Relaxed structures from a DFT study of these cases:
- Hf(NO3)4 adsorbed on a full inhibitor layer of acetic acid (bound by AcOH + OH* → C2H3O2* + H2O; 6.7 per nm²) on amorphous HfO2 with 6.7 OH per nm²
- the reaction Hf(NO3)4 → Hf(NO3)3* + NO3* at a full inhibitor layer of acetic acid (bound by AcOH + OH* → C2H3O2* + H2O; 6.7 per nm²) on amorphous HfO2 with 6.7 OH per nm²
- Hf(NO3)4 adsorbed on a full inhibitor layer of acetic acid (bound by AcOH + OH* → C2H3O2* + H2O; 6.7 per nm²), less one molecule per cell, on amorphous HfO2 with 6.7 OH per nm²
- the reaction O-H* + Hf(NO3)4 → O-Hf(NO3)3* + HNO3 at a full inhibitor layer of acetic acid (bound by AcOH + OH* → C2H3O2* + H2O; 6.7 per nm²), less one molecule per cell, on amorphous HfO2 with 6.7 OH per nm²
- the reaction [C2H3O2]* + Hf(NO3)4 → NO3* + [C2H3O2]Hf(NO3)3* at a full inhibitor layer of acetic acid (bound by AcOH + OH* → C2H3O2* + H2O; 6.7 per nm²), less one molecule per cell, on amorphous HfO2 with 6.7 OH per nm²
- the reaction Hf(NO3)4 → Hf(NO3)3* + NO3* at a full inhibitor layer of acetic acid (bound by AcOH + OH* → C2H3O2* + H2O; 6.7 per nm²), less one molecule per cell, on amorphous HfO2 with 6.7 OH per nm²

They can include metastable forms and reference structures, such as a clean host or a free molecule. Learned potentials proposed many of the starting structures, and made any amorphous part.

A slab (C14H28Hf28O70), relaxed in r2SCAN+rVV10 with the first 49 atoms held:
140
Lattice="11.0452 0 0 -0.3012 10.8186 0 0 0 30" pbc="T T F"
H 3.936 6.808 6
O 4.147 7.473 6.655
H 0.503 1.544 7.021
H 2.618 3.776 7.005
O 1.034 0.885 7.479
O 1.971 3.436 7.627
H 6.892 8.544 7.691
O 1.544 9.102 7.87
O 9.528 8.735 8.066
Hf 3.057 7.979 8.209
H 4.377 10.627 8.22
O 2.018 6.307 8.3
O 4.565 9.685 8.312
O 6.901 8.257 8.61
Hf -0.088 9.996 8.559
O 10.165 4.413 8.75
Hf 2.333 1.742 8.914
O 4.261 1.958 8.916
Hf 1.026 4.792 8.981
H 6.879 6.044 8.958
O 9.872 0.572 9.287
O 6.962 5.309 9.578
O 7.571 2.533 9.751
Hf 8.725 8.243 9.782
O 1.72 0.124 9.932
Hf 5.617 9.168 10.042
O 1.548 3.061 10.13
Hf 8.717 4.309 10.109
O 3.958 7.954 10.117
Hf 5.618 2.347 10.356
O 9.403 6.454 10.389
O 10.53 9.066 10.431
O 5.564 0.263 10.567
Hf 8.797 1.012 10.78
O 7.66 9.826 10.836
O 0.983 5.385 10.872
O 5.046 4.194 10.951
O 6.887 7.56 10.973
O 9.74 2.813 11.216
Hf 6.206 5.764 11.69
O 1.466 8.172 11.661
Hf 0.733 10.249 11.7
Hf -0.152 6.857 11.828
Hf 0.517 3.438 11.92
O 7.726 4.499 11.956
O 4.279 2.079 12.061
O 6.846 1.814 12.203
Hf 3.387 7.977 12.179
O 5.192 9.052 12.168
O 9.974 0.18 12.218
O 1 1.496 12.325
O 4.176 6.111 12.336
O 2.802 10.159 12.548
O 10.289 5.013 12.568
Hf 5.195 0.3 12.663
Hf 4.01 3.999 12.679
O 9.396 8.102 12.784
Hf 7.394 8.692 12.775
O 2.128 3.885 13.321
O 6.769 6.83 13.463
O 6.682 10.463 13.514
Hf 7.357 3.115 13.672
O 5.614 4.125 13.725
O 0.404 9.902 13.686
Hf 10.729 1.056 13.937
O 0.435 6.812 13.891
O 8.776 1.711 14.226
O -0.086 3.102 14.221
O 3.006 8.096 14.232
O 4.312 0.36 14.534
Hf 10.221 5.08 14.538
Hf 2.211 10.049 14.634
O 8.252 4.613 14.834
Hf 10.125 8.614 14.86
O 7.922 8.75 14.876
O 1.569 1.183 15.035
Hf 7.927 0.132 15.231
O 6.483 1.836 15.271
Hf 1.776 3.216 15.268
O 9.624 10.566 15.297
Hf 7.414 6.652 15.385
O 9.421 6.741 15.359
Hf 1.848 6.834 15.39
O 3.325 5.454 15.452
O 0.775 5.004 15.772
O 0.983 8.672 15.756
O 3.776 2.875 15.989
O 5.687 7.835 16.131
O 5.811 10.046 16.214
Hf 4.88 1.191 16.273
O 6.228 5.182 16.392
H 6.823 4.42 16.454
O 3.038 10.329 16.681
C 5.694 8.894 16.783
Hf 4.297 4.661 16.964
O 9.691 8.623 17.109
O 8.21 0.666 17.304
O 1.061 2.733 17.275
O 7.96 7.225 17.434
O 1.969 7.056 17.572
H 0.719 0.13 17.674
C 2.805 0.114 17.717
C 8.946 7.929 17.832
O 6.167 1.228 18
O 2.512 4.185 18.109
H 1.083 9.393 18.101
O 3.441 1.085 18.16
C 7.402 1.071 18.191
C 1.58 3.342 18.248
O 3.983 6.349 18.196
C 5.609 8.898 18.279
C 1.208 10.462 18.258
C 2.85 6.872 18.442
O 5.252 3.735 18.508
H 4.767 9.511 18.608
H 5.545 7.889 18.667
H 6.509 9.387 18.658
C 9.239 7.894 19.311
H 1.11 10.762 19.3
H 7.226 5.132 19.356
C 7.956 1.388 19.547
H 8.347 2.409 19.516
H 9.948 7.08 19.487
H 0.299 2.33 19.637
C 1.091 3.075 19.636
H 9.708 8.824 19.629
H 8.789 0.725 19.776
C 5.594 3.768 19.778
C 2.581 7.274 19.858
H 8.339 7.687 19.889
H 1.622 7.775 19.956
H 0.724 4.005 20.074
C 6.482 4.945 20.132
H 1.94 2.74 20.234
H 5.852 5.839 20.173
H 3.385 7.918 20.217
H 7.176 1.352 20.303
H 2.6 6.37 20.472
O 5.229 2.956 20.603
H 6.947 4.793 21.103
